Calculated properties

| Crystal | Case | Functional | Remark | Result |
|---|---|---|---|---|
| Ti at the Σ13 (320)[001] STGB in fcc Cu | one Cu atom replaced by solute per 0.69 nm² of GB, 2.5 Å from the boundary plane | DFT-r2SCAN | this method missed its lab check | solute binding energy relative to a substitutional site in bulk Cu, negative if bound 0.03 eV |
| Mn at the Cu(111)/TaN(0001) coincidence interface with Ta-terminated WC-type TaN | area per solute 0.66 nm², supercell with 4:3 surface cells, rotation angle 30°, in-plane strains in TaN of -0.6% and -0.6% | DFT-PBEsol | not checked against measurements; an idealized interface, with no sites tried inside the TaN | ΔE_seg for the most stable segregation site, bulk Cu substitutional reference (negative = attractive) -0.04 eV |
| Cl at the Cu(111)/TiN(111) coincidence interface with N-terminated TiN | area per solute 0.66 nm², supercell with 4:3 surface cells, rotation angle 30°, in-plane strains in TiN of -2.4% and -2.4% | RPBE | not checked against measurements; an idealized interface, with no sites tried inside the TiN | ΔE_seg for the most stable segregation site, bulk Cu substitutional reference (negative = attractive) -0.53 eV |
| Ti-segregated Cu(111)/3C-SiC(-1-1-1) coincidence interface, C-terminated | substituting at the most open Cu lattice site, areal density one solute per 0.72 nm², 13:9 cell matching, rotation angle 13.9°, SiC in-plane strains of -1.4% and -1.4% | DFT-r2SCAN | not checked against measurements; an idealized interface, with no sites tried inside the SiC | solute binding energy relative to a substitutional site in bulk Cu, negative if bound -0.13 eV |
| Mn at the coincidence heterointerface formed by Ta-terminated trigonal Ta2N(0001) and Cu(111) | area per solute 0.72 nm², supercell with 13:9 surface cells, rotation angle 13.9°, in-plane strains in Ta2N of -1.2% and -1.2% | RPBE | not checked against measurements; an idealized interface, with no sites tried inside the Ta2N | ΔE_seg for the most stable segregation site, bulk Cu substitutional reference (negative = attractive) -0.10 eV |
| Mg at the coincidence interface of Cu(111) with bcc Ta(110) | one solute atom per 0.78 nm², matched at 14:10 surface cells, rotated by 10.2°, Ta strained by 3.1% and -2.7% | DFT-PBEsol | not checked against measurements; an idealized interface, with no sites tried inside the Ta | ΔE_seg for the most stable segregation site, bulk Cu substitutional reference (negative = attractive) -0.18 eV |